formula	symmetry	case	functional	remark	result
reaction MoCp2Cl2* → MoCpCl2* + (Cp)* on Mo(110) precovered with 1.7 (Cp) per nm²	-	1.75 nm² cell	harmonic transition-state theory on optB88-vdW//rev-vdW-DF2	the same calculation in rev-vdW-DF2 missed its lab check on clean surfaces' barriers; an adsorbed state may be short-lived; the path may rise further; only an estimate, as no saddle converged; may be too fast, as any rise to the separated fragments isn't counted	base-10 logarithm of the forward reaction rate constant in s⁻¹ at 200 °C 6.4; base-10 logarithm of the forward reaction rate constant in s⁻¹ at 300 °C 7.4; base-10 logarithm of the forward reaction rate constant in s⁻¹ at 400 °C 8.1
Zn atom occupying an Nb site in amorphous Ni<sub>60</sub>Nb<sub>40</sub>	-	mean over sites	r²SCAN	this method missed its lab check; a learned potential made the glass; only 2 sites gave a value; sites were chosen for an easy hop of the host's atom	vacancy-hop activation energy relative to Nb self-diffusion (migration barrier difference minus binding energy) -0.27 eV
MFM capacitor at V = 0 (film: Pca21 Hf<sub>0.5</sub>Zr<sub>0.5</sub>O<sub>2</sub> (001), both electrodes: RuO<sub>2</sub> (100) with O termination)	-	8 cation planes thick, ordered alloy, rutile RuO2 strained to fit the film, abrupt single-domain model, polarization counted from cubic fluorite, with 1/2 H added for each outermost cation at its top interface	PBEsol on r2SCAN+rVV10 geometries	not checked against measurements; an electrode reconstructed; sensitive to spin	change in mean electron barrier of both interfaces on polarization reversal (P<sub>up</sub> − P<sub>down</sub>) 0.35 eV
ordered Hf<sub>0.5</sub>Zr<sub>0.5</sub>O<sub>2</sub>	Pc, no. 7	Ag on the Hf site, polar orthorhombic phase, Hf and Zr in alternate (001) planes, charge 0, spin 1/2, about C1 symmetry, nucleus: Hf with 8 O at 2.04 to 2.69 Å, 2.69 Å from the atom with the most spin	r2SCAN on HSE06 geometries	-	net spin within the atom's Voronoi cell -0.008 electrons
amorphous InGaZnO4 of low density (5.24 g/cm³)	-	O atom (bonded to 1 Ga and 2 Zn; to 1 In and 2 Zn without the defect; 2.90 Å from the defect) at an O vacancy holding two H (charge 0; as two H on metals; the missing O was bonded to 1 In, 1 Ga and 1 Zn; nearest metals Ga at 1.7 Å, Zn at 2.0 Å, In at 2.6 Å, Zn at 3.0 Å and In at 3.6 Å)	r²SCAN	such values missed their lab check; a learned potential made the glass; includes a lasting rearrangement of the glass	¹⁷O quadrupole coupling constant (C_Q) 4.00 MHz; asymmetry η<sub>Q</sub> of the quadrupole coupling tensor 0.22
polar orthorhombic HfO<sub>2</sub>	Pca2<sub>1</sub>, no. 29	In on the Hf site, net spin 1 μB at charge 0 and 0 μB at charge -1	HSE06 + one-dimensional multiphonon theory	the same atoms are lower as another defect; from an extrapolated curve; near or past the s-wave limit, so it only shows fast capture; such values missed their lab check badly, and real capture can be far faster	hole capture cross section by direct multiphonon emission at 300 K for the defect in charge state -1 9.6e-14 cm²; hole capture cross section by direct multiphonon emission at 150 K for the defect in charge state -1 1.5e-13 cm²; hole capture cross section by direct multiphonon emission at 450 K for the defect in charge state -1 7.4e-14 cm²; direct multiphonon rate coefficient for hole capture at T = 300 K into the defect with initial charge q = -1 6e-07 cm³/s; apparent activation energy E<sub>σ</sub> for hole capture at charge -1, from the cross-section near 300 K -0.02 eV
bare monoclinic ZrO2(001)	-	ordered monolayer of the sulfonic acid C4H10O3S (R-SO3H → RSO3* + H*, R = butyl, H* on a surface anion), 3.73 molecules per nm², 1 per cell	r2SCAN+rVV10 on rev-vdW-DF2 geometries	this kind of calculation missed its lab check; such changes were mostly too negative; the surface may rebuild to a lower form	vacuum level shift ΔE<sub>vac</sub> on coating, excluding band bending -0.86 eV
the gas-phase protolysis MoOCl2F2 + HF → MoOClF3 + HCl	-	-	r2SCAN-D4//ωB97X-D3(BJ)	the same calculation in ωB97M-V missed its lab check on transition metals' reaction enthalpies	molar reaction enthalpy Δ<sub>r</sub>H at T = 298 K -19.9 kJ/mol
dissociation of adsorbed Si<sub>3</sub>H<sub>8</sub> into SiH<sub>3</sub>SiH<sub>2</sub>SiH<sub>2</sub>* and H* on Si-terminated CoSi<sub>2</sub>(111) bearing 6.3 CH<sub>2</sub>CHCH<sub>2</sub> per nm²	-	1.12 nm² cell	harmonic transition-state theory on r2SCAN+rVV10//rev-vdW-DF2	the same calculation in rev-vdW-DF2 missed its lab check on clean surfaces' barriers; the surface itself rearranges; the barrier may be too high, as the path starts above the reactants' lowest state; the layer rearranges into a higher form than its reference, and a lower one may exist; the search may have missed a lower arrangement of the layer; a lower path may have been missed; only an estimate, as no saddle converged	base-10 logarithm of the forward reaction rate constant in s⁻¹ at 200 °C -5.2; base-10 logarithm of the forward reaction rate constant in s⁻¹ at 300 °C -2.4; base-10 logarithm of the forward reaction rate constant in s⁻¹ at 400 °C -0.4
otherwise uncovered (10-10) surface of InN	-	reaction Cl* + H* → HCl(g) (recombinative desorption) at two bonded surface atoms (In-Cl and N-H), 1.61 nm² cell	rev-vdW-DF2//r2SCAN+rVV10	r2SCAN+rVV10 missed its lab check on barriers; no saddle was found	E<sub>act</sub> 2.96 eV
4H-SiC	P63mc	Cl on C's site next to Ga on Si's site, 4H polytype, charge -1, spin 1/2, on the hexagonal site of C and the hexagonal site of Si, about C1 symmetry, nucleus: Si with 3 C at 1.83 to 1.84 Å, 1 Cl at 2.45 Å and 3 Si at 2.63 to 2.64 Å, with the most spin	HSE06	the isotropic part lacks core polarization	²⁹Si isotropic hyperfine coupling constant -107 MHz; axial component b of the ²⁹Si hyperfine tensor (A∥ = a + 2b) -43.3 MHz
the product complex of the gas-phase ligand exchange Ir(CH3)3F3 + Al(CH3)3 → Ir(CH3)4F2 + Al(CH3)2F	-	doublet	PW6B95-D3(BJ)//ωB97X-D3(BJ)	not checked against measurements; strong spin-orbit coupling is left out	relative enthalpy ΔH at 298 K (isolated reactants taken as zero) -307.1 kJ/mol
clean (100) surface of copper	-	band of the rock of CH3 bonded to Si (the higher in wavenumber of 2 such; 3 modes per cell) at the reacting site after the step SiMe3(NMe2) → SiMe3* + NMe2*, 1.0 nm² cell	PBEsol	not checked against measurements; the product may have lower forms	infrared intensity I<sub>⊥</sub> (per cell, field perpendicular to the surface plane) 48 km/mol
zinc blende AlN with Ga on 16.7% of the cation sites and Gd on 16.7% of the cation sites	-	stress-free, one quasi-random Al32Ga8Gd8N48 cell	LDA	not checked against measurements; sensitive to the k-mesh or electronic state	energy referenced to the wurtzite polymorph 42.0 meV per formula unit
quartz-type GeO<sub>2</sub>	-	vacancy on the O sublattice adjacent to Y on the Ge site, charge +1	r²SCAN	-	Bader effective charge of an individual Ge atom at a distance of 2.1 Å from the defect center 2.47 e; mean QTAIM charge q(O) of 2 atoms 2.2 Å from the centre of the defect -1.25 e; Bader effective charge of an individual O atom at a distance of 2.3 Å from the defect center -1.30 e; Bader effective charge of an individual O atom at a distance of 2.8 Å from the defect center -1.28 e; Bader effective charge of an individual O atom at a distance of 3.1 Å from the defect center -1.27 e; Bader effective charge of an individual O atom at a distance of 3.3 Å from the defect center -1.27 e
corundum (Al<sub>2</sub>O<sub>3</sub>)	-	Zn on the Al site adjacent to Ge on the Al site, charge -1, spin 1/2, about C3 symmetry, nucleus: Al with 6 O at 1.83 to 1.99 Å, 2.82 Å from the atom with the most spin, mean of 3 alike	r2SCAN on HSE06 geometries	this charge is never the stable one	e²qQ/h of ²⁷Al 2.98 MHz; net spin within the atom's Voronoi cell -0.001 electrons
gaseous BMe(NH2)2	-	name: diamino(methyl)borane	binary-encounter-Bethe (BEB) theory on G0W0 levels//ωB97X-D3(BJ)	not checked against measurements	electron-impact ionisation rate coefficient for Maxwellian electrons at kT = 2 eV 2.6e-16 m³/s; electron-impact ionisation rate coefficient for Maxwellian electrons at kT = 3 eV 2.1e-15 m³/s; electron-impact ionisation rate coefficient for Maxwellian electrons at kT = 5 eV 1.4e-14 m³/s; electron-impact ionisation rate coefficient for Maxwellian electrons at kT = 10 eV 7.3e-14 m³/s
Al(CH<sub>3</sub>)<sub>3</sub>* → Al(CH<sub>3</sub>)<sub>2</sub>* + CH<sub>3</sub>* over RhAl(110) terminated by Al and Rh, CH<sub>3</sub> precoverage 7.9 nm⁻²	-	1.01 nm² cell	harmonic transition-state theory on RPBE//rev-vdW-DF2	an adsorbed state may be short-lived; the barrier may be too high, as the path starts above the reactants' lowest state; the reactant is unbound in this method, so this means little	base-10 logarithm of the forward reaction rate constant in s⁻¹ at 200 °C -22.7; base-10 logarithm of the forward reaction rate constant in s⁻¹ at 300 °C -17.1; base-10 logarithm of the forward reaction rate constant in s⁻¹ at 400 °C -13.2
C	Fd-3m	cleavage on the (310) plane, a cut that shares one atomic plane's atoms between the two sides	r²SCAN	this cut was chosen for its relaxed work, and a flat one may break fewer bonds	largest magnetic moment on any atom after rigid separation by 0.8 Å 0.34 Bohr magnetons; largest magnetic moment on any atom after rigid separation by 1.4 Å 0.34 Bohr magnetons; largest magnetic moment on any atom after rigid separation by 1.9 Å 0.71 Bohr magnetons; largest magnetic moment on any atom after rigid separation by 2.6 Å 0.72 Bohr magnetons; largest magnetic moment on any atom after rigid separation by 3.6 Å 0.72 Bohr magnetons; largest local moment μ<sub>max</sub> in the unrelaxed, widely separated halves 0.69 Bohr magnetons
amorphous multicomponent oxide with In, Ga and Zn cations in a mole ratio of 2:3:1	-	O atom (bonded to 1 In and 2 Ga; 3.68 Å from the defect) at interstitial H (charge +1; as a hydroxyl; nearest metals Ga at 2.4 Å, Ga at 2.5 Å, Ga at 3.2 Å, Ga at 3.2 Å and In at 3.5 Å)	LAK on r2SCAN geometries	such values missed their lab check; a learned potential made the glass; includes a lasting rearrangement of the glass	¹⁷O quadrupole coupling constant (C_Q) 3.95 MHz
zinc-blende Si<sub>0.5</sub>Ge<sub>0.5</sub>	-	interstitial O adjacent to P on the Ge site, an ordered alloy, charge +1, Cs symmetry	PBEsol at r2SCAN's lattice	-	O–Si bond length at the defect (64-site supercell, single k-point) 1.616 Å; P–Si separation averaged over 4 neighbours of the defect's phosphorus atom (64-site supercell, single-k-point sampling) 2.338 Å
HCHO* → CH<sub>2</sub>* + O* step on Al-terminated D0₂₃-ZrAl<sub>3</sub>(110)	-	-	r2SCAN+rVV10//rev-vdW-DF2	the same calculation in rev-vdW-DF2 missed its lab check	reaction barrier measured from the adsorbed reactant 0.61 eV; transition-state energy referenced to the vapour-phase reactant -1.34 eV
Ru(0001) surface with a (2×2) overlayer of O in hcp hollows at 0.25 ML coverage	-	band of the bend of CH bonded to two C and Ru (the 3rd highest in wavenumber of 7 such; 2 modes per cell) at the reacting site after the step RuCp2 → Ru(C5H5)* + C5H5*, 1.0 nm² cell	PBEsol	such values missed their lab check in r2SCAN+rVV10; the product may have lower forms	intensity-weighted centroid of the harmonic frequencies 1204 cm-1
Mo substituting for Ti at the (113) twin boundary in C54 TiSi2	-	2.79 solute atoms per nm², with a the shortest axis and c the longest	r²SCAN	the solute's site lies off the boundary plane	minimum Mo-Si distance 2.47 Å; QTAIM (Bader) atomic charge of the Mo solute 0.10 e; expansion normal to the boundary relative to the clean boundary 0.00 Å